{"compound": "interstitial H near the interface of amorphous Al2O3 on bixbyite In2O3(001)", "system": "2.3 Å into the bixbyite In2O3 from interface 1, bonded to 1 O at charge +1, bonded to 2 In at charge -1", "method": "TASK", "remark": "one site in one model; one charge is only metastable; the same calculation in HSE06 missed its lab check", "transition level above valence band of bixbyite In2O3 (+1/0) [eV]": 4.74}